With rev-vdW-DF2, we obtain for SiH2Br2 adsorbed on Si-terminated C54-TiSi2(111) (remark: some starts fell apart, so it may be short-lived) a zero-point energy change on adsorption (ΔZPE) of -0.05 eV, a Bader charge on the adsorbate (net) of -0.73 e, a work function change upon adsorption at one adsorbate per 1.36 nm² of 0.54 eV and a top harmonic vibrational frequency of the adsorbed species of 2072 cm^-1.

With rev-vdW-DF2, we obtain for Al(Me-amd)(CH3)2 adsorbed on Ru(10-15) (Me-amd: N,N'-dimethylacetamidinate) (remark: some starts fell apart, so it may be short-lived) a zero-point energy change on adsorption (ΔZPE) of 0 eV, a Bader charge on the adsorbate (net) of 0.26 e, a work function change upon adsorption at one adsorbate per 1.35 nm² of -1.28 eV and a top harmonic vibrational frequency of the adsorbed species of 3059 cm^-1.

Calculations on Co(0001) with adsorbed PF3 with rev-vdW-DF2 yield a zero-point energy change on adsorption (ΔZPE) of 0.05 eV, a Bader charge on the adsorbate (net) of -0.12 e, a work function change upon adsorption at one adsorbate per 0.85 nm² of 0.20 eV and a top harmonic vibrational frequency of the adsorbed species of 799 cm^-1.

Calculations on Al/Rh-terminated RhAl(110) with adsorbed AlH2Cl with rev-vdW-DF2 yield a zero-point energy change on adsorption (ΔZPE) of 0 eV, a Bader charge on the adsorbate (net) of 0.68 e, a work function change upon adsorption at one adsorbate per 1.01 nm² of 0.14 eV and a top harmonic vibrational frequency of the adsorbed species of 1762 cm^-1.

With rev-vdW-DF2, we obtain for cyclo[CH(SiH3)CHCHCHCH] adsorbed on Si-terminated MnP-type RhSi(011) (axes b < a < c) (remark: a pose with a barely broken bond is lower; some starts fell apart, so it may be short-lived) a zero-point energy change on adsorption (ΔZPE) of -0.03 eV, a Bader charge on the adsorbate (net) of -1.06 e, a work function change upon adsorption at one adsorbate per 1.58 nm² of -0.37 eV and a top harmonic vibrational frequency of the adsorbed species of 3046 cm^-1.

Calculations on Si2Cl6 adsorbed on Ni-terminated δ-Ni2Si(100) (axes b < a < c) with rev-vdW-DF2 yield a zero-point energy change on adsorption (ΔZPE) of 0.02 eV, a Bader charge on the adsorbate (net) of -0.05 e, a work function change upon adsorption at one adsorbate per 1.05 nm² of -0.73 eV and a top harmonic vibrational frequency of the adsorbed species of 580 cm^-1.

Calculations on H2O* on Si-terminated NbSi2(10-12) with rev-vdW-DF2 yield a zero-point energy change on adsorption (ΔZPE) of 0.07 eV, a Bader charge on the adsorbate (net) of -0.02 e, a work function change upon adsorption at one adsorbate per 1.53 nm² of -0.38 eV and a top harmonic vibrational frequency of the adsorbed species of 3640 cm^-1.

Calculations on RhCl3 adsorbed on Rh(111) with rev-vdW-DF2 (remark: some starts fell apart, so it may be short-lived) yield a zero-point energy change on adsorption (ΔZPE) of 0.02 eV, a Bader charge on the adsorbate (net) of -0.74 e, a work function change upon adsorption at one adsorbate per 1.01 nm² of 0.07 eV and a top harmonic vibrational frequency of the adsorbed species of 245 cm^-1.

Calculations on SiH3Cl* on Si-terminated HfSi(210) (cell axes b < c < a) with rev-vdW-DF2 yield a zero-point energy change on adsorption (ΔZPE) of 0 eV, a Bader charge on the adsorbate (net) of -0.81 e, a work function change upon adsorption at one adsorbate per 1.07 nm² of 0.18 eV and a top harmonic vibrational frequency of the adsorbed species of 2153 cm^-1.

With rev-vdW-DF2, we obtain for Ni/Si-terminated NiSi(111) with adsorbed HN(CH3)2 a zero-point energy change on adsorption (ΔZPE) of 0.09 eV, a Bader charge on the adsorbate (net) of -0.03 e, a work function change upon adsorption at one adsorbate per 1.16 nm² of -1.14 eV and a top harmonic vibrational frequency of the adsorbed species of 3190 cm^-1.

With rev-vdW-DF2, we obtain for Mo(111) with adsorbed AlCl3 a zero-point energy change on adsorption (ΔZPE) of 0.01 eV, a Bader charge on the adsorbate (net) of -0.66 e, a work function change upon adsorption at one adsorbate per 1.2 nm² of 0.38 eV and a top harmonic vibrational frequency of the adsorbed species of 337 cm^-1.

Calculations on SiHI3* on Si-terminated TaSi2(10-12) with rev-vdW-DF2 yield a zero-point energy change on adsorption (ΔZPE) of -0.02 eV, a Bader charge on the adsorbate (net) of -0.06 e, a work function change upon adsorption at one adsorbate per 1.53 nm² of -0.21 eV and a top harmonic vibrational frequency of the adsorbed species of 1818 cm^-1.

Calculations on SiF2 adsorbed on Si-terminated hexagonal MoSi2(10-11) with rev-vdW-DF2 yield a zero-point energy change on adsorption (ΔZPE) of 0.06 eV, a Bader charge on the adsorbate (net) of -0.09 e, a work function change upon adsorption at one adsorbate per 1.07 nm² of 0.26 eV and a top harmonic vibrational frequency of the adsorbed species of 843 cm^-1.

Calculations on cyclo[CH2CH2CH2CH2CHCH] adsorbed on N/Ti-terminated TiN(100) with rev-vdW-DF2 yield a zero-point energy change on adsorption (ΔZPE) of 0.01 eV, a Bader charge on the adsorbate (net) of -0.06 e, a work function change upon adsorption at one adsorbate per 1.07 nm² of -0.34 eV and a top harmonic vibrational frequency of the adsorbed species of 3058 cm^-1.

With rev-vdW-DF2, we obtain for AlH2(iPr-amd) adsorbed on Al/Ni-terminated NiAl(110) (iPr-amd: N,N'-diisopropylacetamidinate) a zero-point energy change on adsorption (ΔZPE) of 0.01 eV, a Bader charge on the adsorbate (net) of 0.44 e, a work function change upon adsorption at one adsorbate per 1.64 nm² of -1.10 eV and a top harmonic vibrational frequency of the adsorbed species of 3091 cm^-1.

With rev-vdW-DF2, we obtain for Al/Sc-terminated Al3Sc(111) with adsorbed AlH2Cl (remark: some starts fell apart, so it may be short-lived) a zero-point energy change on adsorption (ΔZPE) of 0.05 eV, a Bader charge on the adsorbate (net) of -0.71 e, a work function change upon adsorption at one adsorbate per 1.16 nm² of 0.52 eV and a top harmonic vibrational frequency of the adsorbed species of 1516 cm^-1.